formula & symmetry & system & method & remark & result \\
\hline
beta-silicon nitride & P63/m, No. 176 & Zn_Si, with the pure elements as reservoirs & HSE06 hybrid DFT & not checked against measurements & defect formation enthalpy with the Fermi energy at midgap 3.21 eV; stable charge state q at midgap E_F -2 e; charge-state 0 formation energy (E_F at the VB maximum) 6.78 eV; charge-state -1 formation energy (E_F at the VB maximum) 7.48 eV; charge-state -2 formation energy (E_F at the VB maximum) 8.97 eV \\
Ti (titanium) & P63/mmc, No. 194 & Cu_Ti at the (0001) I2 stacking fault & r2SCAN meta-GGA & this method probably overstates the magnetism & nearest-neighbour distance of Cu at the site closest to the fault plane 2.862 angstrom; Cu nearest-neighbour distance far from the fault plane 2.82 angstrom; relaxation volume far from the fault -6.4 Å³ \\